Computed values

ZnMnCl4 (R-3m, No. 166) | r²SCAN+U+rVV10 | formation energy: -1.48 eV/atom